1. NbV3O8 in Pm, neutral O vacancy (site 8 of 8), 24-atom cell, from the pure elements: r2SCAN (remark: doubtful: it includes the strain energy of another functional's geometry) ΔE_f 4.93 eV